Simulation summary

According to r²SCAN, CrRh2O6 in P4_2/mnm, #136 has a wavelength (dip in reflectance) of 670 nm and a reflectance (dip in reflectance) of 19 %.

At the r²SCAN level, YAu4Sn2 in R-3m, #166 shows an electrons per atom (filled shells, Sn 5p) of 3.0 and a band centre from the Fermi level (filled shells, Sn 5p) of -3.64 eV.